Simulation summary

Calculations on W solute at the Σ5(210)[001] STGB in fcc Cu (substituting for Cu 2.6 Å from the boundary plane, one solute atom per 0.86 nm²) with r2SCAN (remark: this method missed its lab check) yield a segregation energy from a substitutional site in bulk Cu (negative if bound) of -0.19 eV.